Computed values

According to r²SCAN+rVV10, polar orthorhombic (Pca21) HfO2 with Ce on 9.38% of the cation sites (cell and ions relaxed to zero stress, single Hf29Ce3O64 SQS cell, single-domain state, 1 along the long axis, 3 along P measured from the fluorite phase) (remark: not checked against measurements) has a d33 of -2.7 pm/V, a d31 of -2.4 pm/V, a d32 of -1.6 pm/V, a d15 of -2.1 pm/V, a d24 of 7.1 pm/V and a clamped-film piezoelectric coefficient d33,f along c of -4.00 pm/V.